Computed values

Within PBEsol, a neutral vacancy on the S sublattice (V<sub>S</sub>) (site 1 of 6) in LiScS<sub>2</sub> in P3m1, No. 156 (relative to the pure elements, supercell of 36 atoms) (remark: doubtful: it includes the strain energy of another functional's geometry) is found to have an E<sub>form</sub> of 3.02 eV.

A neutral Al vacancy in GaAlP2 in P3m1 (36-atom cell, from the pure elements) was studied in SevenNet-0 (machine-learned potential), where its E<sub>form</sub> equals 3.38 eV.

A neutral vacancy on the Ti sublattice (V<sub>Ti</sub>) (site 2 of 5) in ordered TiSi<sub>0.75</sub>Ge<sub>0.25</sub> in P2/m, No. 10 (relative to the pure elements, supercell of 32 atoms) was studied in rev-vdW-DF2 (remark: doubtful: it includes the strain energy of another functional's geometry), where its E<sub>form</sub> equals 1.49 eV.

In the lab, Te (P3121) shows a vacancy formation energy of 0.8 eV (single crystal, approximate, from quenched-in acceptor concentration attributed to vacancies, quenching). Within PBEsol, a neutral vacancy (V<sub>Te</sub>) in Te-I (relative to the pure elements, supercell of 27 atoms) (remark: doubtful) is found to have an E<sub>form</sub> of 0.70 eV.

A neutral Si-on-Ge antisite defect (Si<sub>Ge</sub>) in WMoGeSi<sub>3</sub> in P4mm, No. 99 (relative to the pure elements, supercell of 24 atoms) was studied in MACE-MPA-0 (machine-learned potential), where its E<sub>form</sub> equals -0.62 eV.

A neutral vacancy on the Cd sublattice (V<sub>Cd</sub>) in ordered Cd<sub>0.5</sub>Zn<sub>0.5</sub>Te in P3m1, No. 156 (relative to the pure elements, supercell of 36 atoms) was studied in PBEsol (remark: doubtful: it includes the strain energy of another functional's geometry), where its E<sub>form</sub> equals 2.43 eV.

A neutral Te-on-Cu antisite defect (Te<sub>Cu</sub>) in CuAlTe<sub>2</sub> in P-3m1, No. 164 (relative to the pure elements, supercell of 36 atoms) was studied in PET-OMat-S (machine-learned potential), where its E<sub>form</sub> equals 1.10 eV.

Within PBEsol, a neutral vacancy on the Si sublattice (V<sub>Si</sub>) (site 6 of 7) in CSi<sub>7</sub> in P1, No. 1 (-0.75% biaxial strain in the (001) plane (ordered crystal's axes), 32-atom supercell, C-rich conditions) is found to have an E<sub>form</sub> of 2.39 eV.